Calculated properties

- interstitial O near the Si(001)/Si₄O₅N₂ interface, 0.1 Å inside a-Si₄O₅N₂ from interface 1, Si coordination number 2 (q = 0) and 2 (q = -2): HSE06 (remark: one site in one model; one charge is only metastable; its rebonding leaves an atom further out short of a bond; this method missed its lab check) E(0/-2) − E_V, with E_V of amorphous Si₄O₅N₂ 4.80 eV, (0/-2) charge transition level below the CBM of amorphous Si₄O₅N₂ 1.20 eV